{"compound": "Fe3O4", "space_group": "I2_12_12_1, #24", "method": "r²SCAN+U", "energy of formation [eV per atom]": -1.63, "expt.": "Fe3O4 (Fd-3m): formation enthalpy = -1118.4 kJ/mol"}
{"compound": "TlCuSe", "space_group": "P4/nmm, #129", "method": "DFT-HSE06", "energy of formation [eV per atom]": -0.35, "expt.": "formation enthalpy = -81.37 kJ/mol (298 K, EMF)"}
{"compound": "OsBeB3", "space_group": "R3m", "method": "DFT-PBE", "energy of formation [eV per atom]": 0.10}
{"compound": "CsPbLuF6", "space_group": "I4mm, #107", "method": "DFT-PBE", "energy of formation [eV per atom]": -3.17}
{"compound": "Th3Pt3Bi4", "space_group": "I-43d, #220", "method": "DFT-PBE", "energy of formation [eV per atom]": -0.91}
{"compound": "C5H10O3Se2", "space_group": "P1, #1", "method": "r²SCAN+D4", "energy of formation [eV per atom]": -0.29}
{"compound": "YAu2Cd", "space_group": "Fm-3m, #225", "method": "DFT-r2SCAN", "energy of formation [eV per atom]": -0.72}
{"compound": "ThTe2Br2", "space_group": "C2/m, #12", "method": "rev-vdW-DF2", "energy of formation [eV per atom]": -1.24}
{"compound": "CsTl4F5", "space_group": "I-4, #82", "method": "DFT-PBE", "energy of formation [eV per atom]": -1.90}
{"compound": "Ba2SrWO6", "space_group": "P21", "method": "DFT-r2SCAN", "energy of formation [eV per atom]": -2.91}
{"compound": "MoReFeB2", "space_group": "Cmmm", "method": "DFT-PBE", "energy of formation [eV per atom]": -0.34}
{"compound": "Cd2MnI6", "space_group": "Pm, #6", "method": "r²SCAN+U", "energy of formation [eV per atom]": -0.74}